r2SCAN meta-GGA gives SrMg2InSn (space group Fmm2) a V/N of 28 Å³/atom.